First-principles data

According to DFT-r2SCAN, P42/nmc ZrO2 containing 6.25 cation% Sc, compensating O vacancies on 1.56% and further uncompensated O vacancies on 3.12% of the O sites (stress-free, one quasi-random Zr30Sc2O61 cell) (remark: not checked against measurements) has a mean electronic dielectric constant of 5.42.